Calculated properties

ωB97M-V//PBE0-D3(BJ) gives the gas-phase reaction In(acac)3 + NH3 → In(NH2)(acac)2 + Hacac (acac: acetylacetonato) (remark: not checked against measurements) a ΔH_298K for the reaction of 105.5 kJ/mol, a G(products) − G(reactants) at 298 K and 1 bar of 86 kJ/mol, a G(products) − G(reactants) at 500 K and 1 bar of 71 kJ/mol and a G(products) − G(reactants) at 700 K and 1 bar of 56 kJ/mol.

HSE06 on r2SCAN+rVV10 geometries predicts that Sn-substituted Pbca HfO2 (antipolar orthorhombic), Sn/(all cations) = 25% (stress-free, Hf24Sn8O64 SQS supercell, one configuration) (remark: not checked against measurements) has a highest occupied state relative to that of the ferroelectric Pca2_1 phase (anion alignment) of -0.08 eV and a conduction-band offset relative to the polar Pca21 phase (anion-aligned) of -0.08 eV.